{"formula": "FeCl2F6", "sg": "R-3, #148", "case": "at 4.5 gigapascals", "xc": "r²SCAN+D3(BJ)", "magnetic moment [Bohr magnetons per atom]": 0.22}
{"formula": "Cd3SbBr3", "sg": "Pm, #6", "xc": "r²SCAN+D3(BJ)", "volume per atom [Å³/atom]": 34.5}
{"formula": "LaRhTl4Si2", "sg": "P4/mmm, #123", "xc": "PBEsol", "compression modulus [GPa]": 70}
{"formula": "FeCoPd4Ni10", "sg": "C2/m, #12", "case": "+1% [010] uniaxial strain", "xc": "PBEsol", "magnetic moment [Bohr magnetons per atom]": 0.74}
{"formula": "calcium cyanamide", "sg": "P63/mmc, #194", "xc": "DD-PBE0", "calculated smallest valence-to-conduction band gap at the same k-point [eV]": 5.872}
{"formula": "Nb3Mo13", "sg": "Amm2, #38", "case": "-1.6% biaxial strain parallel to (001)", "xc": "HSE06", "volume per atom [Å³/atom]": 15.5}
{"formula": "Cd4HgS4Te", "sg": "Cm, #8", "case": "-1.6% biaxial strain parallel to (001)", "xc": "HSE06", "calculated electronic band gap [eV]": 0.93}
{"formula": "Ta2TiSi3C6", "sg": "P3m1", "case": "+3% biaxial strain in the (11-20) plane, other dimensions held", "xc": "optB88-vdW", "calculated electronic band gap [eV]": 0.00}